Calculated properties

[DD-r²SCAN] hexagonal lanthana, Zr_La center, total magnetization (μB): 0 for q = +1, 1 for q = 0, metastable minimum for q = +1 (remark: the host also self-traps holes; such values missed their lab check): vertical emission energy if radiative (hole capture at charge 0) = 4.06 eV
[RPBE//rev-vdW-DF2] the reaction AlH(CH3)F* → AlHF* + CH3* on Al/Ir-terminated IrAl(110): energy of the transition state relative to the gas-phase reactant = -1.43 eV
[r²SCAN] underdense amorphous InGaZnO4 of density 4.75 g/cm³, O atom (bonded to 1 In, 1 Ga and 1 Zn; 3.06 Å from the defect) at an O vacancy (charge 0; the missing O was bonded to 2 In and 1 Ga; nearest metals In at 1.7 Å, Ga at 1.7 Å, In at 1.8 Å, Zn at 3.4 Å and In at 3.8 Å) (remark: such values missed their lab check; a learned potential made the glass; the sign means little, as η is near 1): quadrupole coupling C_Q of ¹⁷O = -4.81 MHz, field-gradient asymmetry η = 0.97
[HSE06 on r²SCAN+rVV10 geometries] 5-layer stack of BN in Ab Ca Bc Cb Bc stacking, site letters run upward through the stack, cations lowercase and anions uppercase (remark: not checked against measurements): valence band maximum relative to the vacuum above (at 0.93 of the way from Γ to K) = -6.623 eV, share of the valence band maximum on layer 1 from the bottom = 0.00 %, share of the valence band maximum on layer 2 from the bottom = 1 %, share of the valence band maximum on layer 3 from the bottom = 21 %, share of the valence band maximum on layer 4 from the bottom = 44 %, share of the valence band maximum on layer 5 from the bottom = 33 %
[transition-state theory on CCSD(T)//PBE0-D3(BJ) with Lindemann falloff] gas-phase reaction Al(CH2CHCH2)I2 → AlI + CH2CHCH2I (remark: the same calculation in ωB97M-V missed its lab check on main-group rates; the saddle lies below the separated products; a bond opens before this saddle, over an unknown barrier): log10 of an upper bound on the rate constant in s⁻¹ (300 °C, in 100 Pa of N2) = -9.4
[ωB97X-D3(BJ)] gaseous AgCl(PH3)⁻, doublet, anion of: chloro(phosphine)silver: Ag-Cl distance = 2.423 Å, Ag-P distance = 2.476 Å, Cl-Ag-P angle = 157 degrees
[r²SCAN with HSE06 band edges] alpha-aluminum oxide in R-3c, N_i center, each chemical potential set to the energy per atom of the pure element (remark: a lower state may be missing; not checked against measurements): formation energy with Fermi level in mid gap = 7.19 eV, most stable charge with Fermi level in mid gap = -1 e
[r²SCAN + a Boltzmann size-effect model] Ta2N in P-3m1, (0001) top surface, current along [11-20], single crystal with fully diffuse surfaces (remark: not checked against measurements; its bulk resistivity comes from a calculation that missed its lab check): square-wire resistivity at 295 K (5 nm wide) = 46.5 μΩ cm, square-wire resistivity at 295 K (10 nm wide) = 34.0 μΩ cm, square-wire resistivity at 295 K (20 nm wide) = 27.8 μΩ cm
[PBE0-D3(BJ)//ωB97X-D3(BJ)] gaseous MoCp, name: (cyclopentadienyl)molybdenum (remark: not checked against measurements): vertical electron affinity = 0.83 eV, adiabatic electron affinity = 0.97 eV, anion vertical detachment energy = 1.05 eV
[rev-vdW-DF2] P/IrSi(011), Si-terminated, axes b < a < c, cell cross-section 1.57 nm^2 (remark: not checked against measurements; lies above a mixture of thinner and denser layers in rev-vdW-DF2): mean formation energy per adsorbate (2.5 per nm², against PH3(g) and H2(g)) = -0.84 eV, mean formation energy per adsorbate (12.7 per nm², against PH3(g) and H2(g)) = -0.70 eV
[ωB97M-V/SMD//B3LYP-D4] the aqueous cleavage of the Si-Si bond of SiH(OH)-SiH2 in the ring SiH(OH)(SiH2)3 (a cluster model of amorphous silicon) by HF, 3 further explicit waters, etchant at 1 mol/L, associative path (remark: this method missed its lab check): Gibbs energy barrier at 25 °C (largest rise from the reactants or any minimum reached first) = 54.6 kJ/mol, log10 of the Eyring rate per bond in s⁻¹ (25 °C, 1 mol/L of etchant) = 3.2, log10 of the second-order Eyring rate constant per bond in L mol⁻¹ s⁻¹ (25 °C, dilute limit) = 3.2
[binary-encounter-Bethe (BEB) theory on Hartree-Fock orbitals with an ωB97M-V threshold] gaseous Ni(O)H, name: hydridooxonickel (remark: not checked against measurements; Hartree-Fock's electronic state may differ from DFT's; a ground state's spin is unsure): electron-impact ionization rate coefficient (Maxwellian electrons, kT = 2 eV) = 7.4e-17 m³/s, electron-impact ionization rate coefficient (Maxwellian electrons, kT = 3 eV) = 7e-16 m³/s, electron-impact ionization rate coefficient (Maxwellian electrons, kT = 5 eV) = 5.1e-15 m³/s, electron-impact ionization rate coefficient (Maxwellian electrons, kT = 10 eV) = 2.8e-14 m³/s
[PW6B95-D3(BJ)//ωB97X-D3(BJ)] exit-channel complex of the gas-phase ZrCl4 + SiH2Cl2 → Zr(SiHCl2)Cl3 + HCl silylation, 2S+1 = 1 (remark: not checked against measurements): enthalpy at 298 K relative to the separated reactants = 149.0 kJ/mol
[LAK on r²SCAN geometries] In-Zn-O in the amorphous phase (In:Zn at. ratio 1:2), Zn atom (neighbours O at 1.92, 1.96 and 2.06 Å; H at 1.63 Å; nearest metal Zn at 2.91 Å; 1.63 Å from the defect) at interstitial H (charge -1; as H on metal; nearest metals Zn at 1.6 Å, Zn at 1.8 Å, Zn at 2.3 Å, Zn at 3.1 Å and In at 3.3 Å) (remark: such values missed their lab check; a learned potential made the glass; usually not the lowest form at this charge; includes a lasting rearrangement of the glass): quadrupole coupling C_Q of ⁶⁷Zn = 24.5 MHz, field-gradient asymmetry η = 0.20
[transition-state theory on HSE06-D3(BJ)//r²SCAN+rVV10] amorphous Si3N4 with surface densities of 4.3 NH2 and 4.3 NH per nm², reaction N-H* + HfCl4 → N-HfCl3* + HCl at a full inhibitor layer of butanoic acid (bound by nPrCOOH + NH2* → C4H7O2* + NH3; 4.3 per nm²), 1.16 nm² supercell, gas pressure 10 Pa (remark: not checked against measurements; from a constrained structure, not a true saddle; its edge-sharing tetrahedra may be unusually reactive; one patch of a glass that a learned potential made; the slab has a lower form; the true top may be higher; with estimated vibrations): Arrhenius activation energy of the reaction from the adsorbed state (250 °C) = 1.48 eV, log10 of the rate constant of the reaction from the adsorbed state in s⁻¹ (250 °C) = -1.1, log10 of the reaction probability per collision (250 °C) = -7.1
[ωB97X-D3(BJ)] gaseous AlCpH2, name: (cyclopentadienyl)dihydridoaluminium: shortest Al-C distance (center to ligand) = 2.228 Å, longest Al-C distance (center to ligand) = 2.335 Å, Al-H distance (center to ligand) = 1.589 Å, smallest Cp-Al-H angle = 120 degrees, largest Cp-Al-H angle = 127 degrees, H-Al-H angle = 113 degrees
[r²SCAN+rVV10] gallium- and gadolinium-codoped wurtzite AlN, with 8.33% and 8.33% of cation sites occupied, respectively, σ = 0, single SQS configuration, Al40Ga4Gd4N48: mean Bader charge of Al = 2.49 e, mean Bader charge of Ga = 1.64 e, mean Bader charge of Gd = 1.84 e, mean Bader charge of N = -2.37 e
[HISS + one-dimensional multiphonon theory with HSE06 coupling] 4H-silicon carbide, V_Si center, h configuration on the Si sublattice, M(q = 0) = 2 μ_B, M(q = -1) = 3 μ_B, with the q = 0 state metastable (remark: may be a broken-symmetry spin state; other routes probably dominate; such values missed their lab check badly, and real capture can be far faster): direct multiphonon capture cross-section at 300 K (hole capture at charge -1) = 1.3e-22 cm²
[scalar-relativistic r²SCAN] P–S pair (neutral atoms, isolated), lowest-energy spin-unrestricted solution found: net number of unpaired spins (0.4 Å apart) = 3, net number of unpaired spins (0.45 Å apart) = 3, net number of unpaired spins (0.5 Å apart) = 3, net number of unpaired spins (0.6 Å apart) = 1, net number of unpaired spins (0.7 Å apart) = 1, net number of unpaired spins (0.8 Å apart) = 1
[r²SCAN+rVV10] 2H-molybdenum diselenide, Si_i center: distance from the Si atom to its nearest neighbour, Se (charge -2) = 2.10 Å
[HISS] fluorine interstitial defect in amorphous In-Ga-Zn oxide of metal composition In:Ga:Zn = 1:2:1, site of a threefold-coordinated fluoride anion at charge -1, F bound to Zn at 2.05 and 2.14 Å and In at 2.38 Å, EF at the bottom of the conduction band, ½F2 reference (remark: a learned potential made the glass; not checked against measurements; one site in one model): formation energy (charge -1) = -3.91 eV
[ωB97M-V//ωB97X-D3(BJ)] MoOS⁺ → O⁺ + MoS in the gas phase (remark: not checked against measurements): dissociation energy at 0 K = 11.61 eV
[harmonic transition-state theory on RPBE//rev-vdW-DF2] dissociation step *CHCHCCC → *CHCHC + *C2 on the (111) facet of NiSi terminated by both Ni and Si (remark: the surface itself rearranges): log10 of the forward rate constant in s⁻¹ (200 °C) = -4.5, log10 of the forward rate constant in s⁻¹ (300 °C) = -1.3, log10 of the forward rate constant in s⁻¹ (400 °C) = 0.9, log10 of the backward rate constant in s⁻¹ (300 °C, per site at unit coverages) = -1.7
[PBE0-D3(BJ)//ωB97X-D3(BJ)] AsO2 + OH dissociation channel of the isolated AsO2(OH) molecule (remark: not checked against measurements): bond dissociation energy at 0 K = 3.06 eV
[harmonic transition-state theory on r²SCAN+rVV10//rev-vdW-DF2] SiF2I* dissociation to SiFI* + F* on Ni-terminated δ-Ni2Si(100) (cell axes ordered b < a < c) (remark: the same calculation in rev-vdW-DF2 missed its lab check on barriers; an adsorbate has partly split): log10 of the backward rate constant in s⁻¹ (300 °C, per site at unit coverages) = 6.0
[r²SCAN on r²SCAN+rVV10 geometries] silanol-terminated SiO2 (α-cristobalite, (101) face) with 4.9 single ≡Si–OH sites per nm², surface O atom (bonded to Si, and to Mo of the adsorbate; 0.5 Å below the adsorbate-free surface's top heavy atom) beside the adsorbed product of the step O-MoCl4* + NH3 → O-MoCl3(NH2)* + HCl (earlier: MoCl5 binds at O-H and loses Cl as HCl), coverage 0.61 × 10¹⁴ cm⁻² (remark: the product may have lower forms): Bader charge of O (ground state) = -1.24 e, Bader charge of O (with the core hole, counting its charge) = -0.78 e
[r²SCAN] Cu solute atom at the Σ3 (111) symmetric tilt grain boundary about [1-10] in fcc Al, substitutional at an Al site 2.3 Å from the GB plane, one solute per 0.83 nm² (remark: this method missed its lab check): segregation energy from a substitutional site in bulk Al (negative if bound) = 0.05 eV
[RPBE on r²SCAN geometries] ruthenium aluminide in Pm-3m, substitutional Hf on the Al site at the [001](110) unstable stacking fault (remark: not checked against measurements; the reference site may not be converged; the straight path's top, though a path that relaxes sideways is lower): segregation energy (on the site nearest the fault plane, negative if bound) = 0.278 eV, segregation energy (on the lowest site near the fault, negative if bound) = -0.003 eV
[DD-r²SCAN] monoclinic HfO2 in P21/c, interstitial H next to interstitial H, net spin 1 μB at charge +1 and 0 μB at charge 0, in a metastable form at charge +1 (remark: one charge is never the lowest (negative U); such values missed their lab check): relaxation energy (charge 0, from the geometry of charge +1) = 4.60 eV
[ωB97M-V//ωB97X-D3(BJ)] gas-phase dissociation WCl5(NHMe2)⁺ → WCl4(NHMe2)⁺ + Cl (remark: not checked against measurements; far from the other functionals): dissociation energy at 0 K = 1.93 eV
[harmonic transition-state theory on RPBE//rev-vdW-DF2] SiClF* → SiCl* + F* on the Si-terminated C54-TiSi2(111) surface: log10 of the forward rate constant in s⁻¹ (200 °C) = 4.3, log10 of the forward rate constant in s⁻¹ (300 °C) = 5.8, log10 of the forward rate constant in s⁻¹ (400 °C) = 6.8, log10 of the backward rate constant in s⁻¹ (300 °C, per site at unit coverages) = 8.2
[r²SCAN+rVV10] a parallel bilayer of WSe2 with its upper layer shifted 5/12 of the cell's long diagonal from AbA AbA stacking, at +4% biaxial strain, sites lettered from the bottom, anions in capitals, AbA BcB is at 1/3 (remark: not checked against measurements): energy relative to AbA BcB stacking = 9.72 meV per unit cell, interlayer spacing between the facing atomic planes = 3.284 Å, electrostatic potential step (vacuum above minus below) = -39.1 mV